Computed values

- GaAs [F-43m], Si substituting for Ga at the (110) antiphase boundary, boundary with a lateral offset from the ideal structure, +1 charge state, energy at its bulk site set to zero: PBEsol on rescaled r²SCAN geometries (VASP) (remark: not checked against measurements; the reference site may not be converged) site energy (0.9 Å from the fault's middle, beside 1 Ga and 3 As) -0.160 eV, site energy (3.0 Å from the fault's middle, beside 4 As) 0.070 eV
- interstitial H in amorphous InGaZnO4, 168-atom sample no. 6: HSE06 hybrid DFT (remark: a learned potential made the glass; not checked against measurements; the RPA puts such levels lower in energy) transition level below conduction band (+1/-1, between each charge's most stable site, counting only the hydride at -1) -0.95 eV, transition level below conduction band (+1/-1, between each charge's most stable site) -0.80 eV
- dissociation of gaseous Ta(OH) into Ta and OH: CCSD(T)//ωB97X-D3(BJ) (remark: not checked against measurements; includes a large, rough spin-orbit shift; spin-contaminated; an atom's spin-orbit lowering may be too small) bond dissociation energy at 0 K 4.79 eV
- single Zr vacancy in a freestanding 1T-ZrSe2 monolayer: r²SCAN+rVV10 (remark: such values missed their lab check) transition level above valence band (+2/0) -0.27 eV, transition level below conduction band (+2/0) 1.11 eV, transition level relative to the vacuum level (+2/0) -6.26 eV, transition level above valence band (0/-2) 0.70 eV, transition level below conduction band (0/-2) 0.14 eV, transition level relative to the vacuum level (0/-2) -5.29 eV
- interstitial O in amorphous In-Ga-Zn oxide (In:Ga:Zn = 1:4:1), at a site where it rests at charge 0 as a peroxide ion, with O bonded to Ga at 1.85 Å, and O bonded to Ga at 1.87 Å, Ga at 2.26 Å: HSE06 hybrid DFT (remark: a learned potential made the glass; not checked against measurements, and a related check on crystals missed; one site in one model; includes a lasting rearrangement of the glass) transition level above valence band (0/-2) 1.39 eV
- clean Ru(0001) surface, reaction SiMe3(NHSiMe3) → C6H18NSi2* + H* (by C-H scission; SiMe3(NHSiMe3) = hexamethyldisilazane), surface cell area 1.01 nm²: optB88-vdW//r²SCAN+rVV10 (remark: not checked against measurements) reaction energy (from the separated reactants to the adsorbed products, with the surface annealed) -1.50 eV
- O3≡Si• dangling bond near the SiO2/Si0.75Ge0.25(001) interface, with the Si0.75Ge0.25 pseudomorphically strained to Si, 3.6 Å into the amorphous SiO2 from interface 2, total charge 0, reaction: Si• + H2 → Si-H + H: r²SCAN+rVV10 + transition-state theory with a kT/h prefactor (remark: one path at one site in one model; the same calculation in HSE06 missed its lab check) log10 of the zero-point-corrected forward rate per second (at 125 °C) 8.3, log10 of the zero-point-corrected forward rate per second (at 400 °C) 10.4
- polar orthorhombic (Pca21) ZrO2 with La on 6.25% of the cation sites and compensating vacancies on 1.56% of the O sites, with the dopants filling adjacent cation planes in turn, normal to the polar phase's b axis, stress-free, Zr30La2O63 cell, single domain, axis 1 the long one and 3 along the polarization as counted from fluorite: r²SCAN+rVV10 (remark: not checked against measurements) elastic constant C44 83 GPa, elastic constant C55 76 GPa, elastic constant C66 108 GPa
- a-TiO2, reaction Ti-O + NH3 → Ti-NH2 + H-O of one molecule with one Ti-O bond, single 1.92 Å bond picked for low TS energy, attacked Ti 5-fold coordinated by O, leaving O 3-fold coordinated by Ti with its other bonds at 105° and 114° to this one: r²SCAN+rVV10 (remark: barely checked against measurements; a learned potential made the glass; other bonds change too; probably about 0.2 eV too low, to judge by coupled cluster on molecules; the search is unsure in glasses with a metal; the attacked bond doesn't fully break) transition-state energy (relative to the free gas and the empty glass) 0.57 eV
- reaction Co(CH3C(O)CHC(CH2)O)(acac)* → Co(acac)* + CH3C(O)CHC(CH2)O* on Si-terminated CoSi2(111), acac: acetylacetonate: RPBE//rev-vdW-DF2 (remark: the barrier may be too low, as DFT didn't follow the whole path; the barrier may be far too high, as the path may not begin at the reactant's lowest pose; the top lies below the separated reactants or products) activation barrier from the adsorbed reactant -0.02 eV
- layered hexagonal (held flat) AlN with Sc on 45.8% of the cation sites, stress-free, one quasi-random Al26Sc22N48 cell: DFT (PBEsol) lattice constant a 3.484 Å, lattice constant c 4.310 Å
- gas-phase reaction Mg(acac)2(thf) → Mg(acac)2 + THF, acac: acetylacetonato, thf: tetrahydrofuran: PBE0-D3(BJ) (remark: not checked against measurements) bond dissociation enthalpy at 298 K 50.3 kJ/mol, reaction entropy at 298 K and 1 bar 162 J/(mol K)
- O adsorbed on clean W(110), coverage 21.2 nm⁻², 0.85 nm² supercell: r²SCAN+rVV10 (remark: a rebuilt layer, which a real surface needn't reach; from a provisional projection; this coverage is unstable against its neighbours, or a lower structure was missed) mean ICOHP of the intact back bonds to W before the modification (surface W bonded to 3 O of the added atoms) -2.60 eV, mean ICOHP of the intact back bonds to W after the modification (surface W bonded to 3 O of the added atoms) -2.14 eV
- (Y, F) co-doped rutile TiO2 with 2 Y replacing Ti and 2 F replacing O in 8 formula units, minimum-energy configuration among those tried, relaxed to σ = 0, SG P1, ideal rutile axes a ≤ b, one domain, 0 K, constant strain: DFT (PBEsol) (remark: the same calculation in r2SCAN+rVV10 missed its lab check; the rutile cell is partly reconstructed; undoped rutile TiO2 comes out much too soft) lowest principal static permittivity 11.9, middle principal static permittivity 39.7, highest principal static permittivity 42.5
- amorphous Al2O3 bearing 7.2 OH groups per square nanometer, surface Al atom (bonded to 5 O, and to F of the adsorbate; 3.5 Å below the adsorbate-free surface's top heavy atom) beside reacted XeF2 (split into Xe (with no bond to the surface) and 2 × F (on Al)), coverage 0.90 × 10¹⁴ cm⁻²: PBEsol ΔSCF on r²SCAN+rVV10 geometries (remark: its lab check passed, but had no case like this; one small patch, and a learned potential made the glass; the surface is metastable, as it has a lower form; its calibration, in a metal, may not carry over; other products may be lower) core-level Al 2p3/2 binding energy (from the vacuum level of the adsorbate-free surface, calibrated to one measured line) 78.85 eV
- amorphous In-Ga-Zn oxide (In:Ga:Zn = 1:3:6), O atom (of a hydroxyl; neighbours Zn at 1.94 Å (which has 3 O), Zn at 2.01 Å (4 O), Zn at 2.15 Å (4 O); H at 0.994 Å; 0.99 Å from the defect) at interstitial H (charge +1; as a hydroxyl; nearest metals Zn at 2.4 Å, Zn at 2.5 Å, Zn at 2.5 Å, Zn at 2.6 Å and Ga at 2.8 Å): r²SCAN ΔSCF (remark: a learned potential made the glass; without the cell's charged background, about 0.2 eV higher per unit of positive charge) core-level O 1s binding-energy shift (relative to its element's mean in the defect-free film) 2.02 eV
- stack of SiO2 on the polar faces of GaN, heterointerface 1, Ga-polar GaN(0001)/SiO2: TASK (remark: one small model of the interface; the same calculation in HSE06 missed its lab check) valence band offset (VBM of GaN less that of amorphous SiO2) 0.92 eV, conduction band offset (CBM of amorphous SiO2 less that of GaN) 4.47 eV
- GaF3(01-12) surface at a six-coordinate site, reaction Ga* + F* + HCl(g) → GaCl* + HF(g) at a top Ga atom (originally bonded to 6 F), 2.01 nm² supercell: rev-vdW-DF2//r²SCAN+rVV10 (remark: not checked against measurements) reaction energy of the ligand's uptake -0.24 eV
- α-quartz GeO2 [P3121], interstitial H, in its lowest form at each charge: HSE06 hybrid DFT (remark: not checked against measurements) relaxation volume (charge +1, Fermi level at the valence band top) -1.3 Å³, relaxation volume (charge +1, Fermi level at the conduction band bottom) 7.6 Å³, slope of the formation energy with tensile biaxial strain in the (001) plane (charge +1, Fermi level at the valence band top) 19 meV/%, slope of the formation energy with tensile strain under uniaxial stress along [100] (charge +1, Fermi level at the valence band top, minimum over orientations) -9 meV/%, slope of the formation energy with tensile strain under uniaxial stress along [100] (charge +1, Fermi level at the valence band top, maximum over orientations) 19 meV/%
- amorphous SiO2 surface bearing 4.1 OH groups per nm², reaction O-H* + Ru(cymene)(chd) → O-Ru(cymene)(chd·H)* (Ru(cymene)(chd) = (1,3-cyclohexadiene)(p-cymene)ruthenium) at a full inhibitor layer of bis(dimethylamino)dimethylsilane (bound by SiMe2(NMe2)2 + H* → SiC4H12N* + C2H7N; 2.1 per nm²), surface cell area 1.45 nm²: HSE06-D3(BJ)//r²SCAN+rVV10 (remark: not checked against measurements; one patch of a glass that a learned potential made; the slab has a lower form) reaction energy (from the separated reactants to the adsorbed products) 0.80 eV
- amorphous indium gallium oxide with an atomic In:Ga ratio of 1:1, Ga atom (neighbours O at 1.81, 1.81 and 1.83 Å; nearest metal Ga at 3.04 Å; 1.98 Å from the defect) with the most spin in its sphere at an O vacancy (charge +1; the missing O was bonded to 2 In and 1 Ga; nearest metals Ga at 2.0 Å, In at 2.1 Å, In at 2.2 Å, Ga at 3.7 Å and In at 3.7 Å): HSE06 on r²SCAN geometries (remark: not checked against measurements; a learned potential made the glass; this method's Ga and In couplings were 30 to 70% too small in two measured radicals; the isotropic part lacks core polarization; this form is never the stable one in HSE06) isotropic ⁶⁹Ga hyperfine coupling 686 MHz, principal ⁶⁹Ga hyperfine value (smallest in size) 649 MHz, principal ⁶⁹Ga hyperfine value (middle in size) 651 MHz, principal ⁶⁹Ga hyperfine value (largest in size) 760 MHz
- amorphous HfO2 surface bearing 6.7 OH groups per nm², reaction [C6H6N]* + HfI4 → I* + [C6H6N]HfI3 at a full inhibitor layer of aniline (bound by aniline + OH* → C6H6N* + H2O; 4.2 per nm²), surface cell area 1.19 nm²: rev-vdW-DF2//r²SCAN+rVV10 (remark: not checked against measurements; from a constrained structure, not a true saddle; one patch of a glass that a learned potential made) transition-state energy (relative to the separated reactants) 1.09 eV, activation barrier (from the adsorbed state) 1.59 eV
- diamond cubic Si, iron interstitial complexed with indium at a substitutional site, charge 0, spin 3/2, about C2v symmetry, nucleus: Si with 4 Si at 2.34 to 2.36 Å, 4.57 Å from the atom with the most spin, mean of 4 alike: DD-PBE0 on HSE06 geometries (remark: the isotropic part lacks core polarization) isotropic ²⁹Si hyperfine coupling a -4.89 MHz, axial ²⁹Si hyperfine coupling b (A∥ = a + 2b) -0.68 MHz
- dissociative (e,2e) reaction of gas-phase RhCl(OH) leading to neutral Rh(OH) and the Cl⁺ ion: ωB97M-V//ωB97X-D3(BJ) (remark: not checked against measurements) thermochemical threshold energy at 0 K 16.41 eV
- a-In–Ga–Zn–O with cation ratio In:Ga:Zn = 2:1:1, O atom (bonded to 1 In and 2 Ga at 1.86 to 2.12 Å), sample 2, generated by quenching, no defect introduced: LAK on r²SCAN geometries (remark: such values missed their lab check; a learned potential made the glass) quadrupole coupling C_Q of ¹⁷O 5.32 MHz
- alpha-MoSi2 [I4/mmm], Sb on Mo's site: DFT (PBEsol) (remark: not checked against measurements) change in formation energy at a hydrostatic volume change of -1.5% 310 meV, change in formation energy at a hydrostatic volume change of +1.5% -312 meV, change in formation energy at -2% biaxial strain in the (001) plane 686 meV, change in formation energy at +2% biaxial strain in the (001) plane -849 meV, change in formation energy at -1% strain under uniaxial stress along [100] 124 meV, change in formation energy at +1% strain under uniaxial stress along [100] -158 meV
- acid dissociation [SeO2(OH)]⁻ ⇌ [SeO3]²⁻ + H⁺ in aqueous solution: LC-ωPBE-D3(BJ)/SMD//B3LYP-D4 with no outer waters and a literature proton hydration energy (remark: the same calculation in ωB97M-V/SMD missed its lab check; the method's mean absolute error on like measurements is 4.1 log units) pKa at 25 °C 16.4
- Mo(110) + (2×1)-O(3-fold hollow) at θ = 1/2, HfCl4 adsorbed, surface cell area 1.12 nm²: transition-state theory on optB88-vdW//r²SCAN+rVV10 (remark: not checked against measurements) Arrhenius activation energy of molecular desorption (250 °C) 2.09 eV, log10 of the rate constant of molecular desorption in s⁻¹ (150 °C) -8.1, log10 of the rate constant of molecular desorption in s⁻¹ (250 °C) -3.3, log10 of the rate constant of molecular desorption in s⁻¹ (350 °C) -0.1, log10 of the rate constant of molecular desorption in s⁻¹ (450 °C) 2.2
- PbTaSe2 [P-6m2], r²SCAN geometry: LAK (remark: the lattice has imaginary phonons at 295 K in one or more functionals) product ρλ of resistivity and mean free path (constant mean free path, along a) 14.7 ×10⁻¹⁶ Ω m², product ρλ of resistivity and mean free path (constant mean free path, along c) 51.4 ×10⁻¹⁶ Ω m², product ρλ of resistivity and mean free path (constant mean free path, from the conductivity's mean over directions) 19.3 ×10⁻¹⁶ Ω m²
- SiBr3CH3 adsorbed on Si-terminated C54-TiSi2(111): rev-vdW-DF2 zero-point energy change on adsorption 0.02 eV, net Bader charge on the adsorbate -0.03 e, work function change on adsorption (one adsorbate per 1.36 nm²) -0.56 eV, highest harmonic wavenumber of the adsorbate 3041 cm-1
- CH3NH* dissociation into CH3* and NH* on Rh(111): rev-vdW-DF2 C-N distance in the transition state (breaking bond) 1.92 Å, magnitude of the transition state's imaginary frequency (rigid slab) 565 cm-1, net Bader charge on the adsorbate in the transition state -0.32 e, zero-point correction to the forward barrier -0.11 eV
- aqueous half-reaction [Ru(C3H4N2)(H2O)5]³⁺ + e⁻ ⇌ [Ru(C3H4N2)(H2O)5]²⁺, ligand, in any protonation state: imidazole: r²SCAN-D4/SMD//B3LYP-D4 with 12 explicit outer waters (remark: the method's mean absolute error on like measurements is 0.30 V) standard reduction potential vs SHE -0.04 V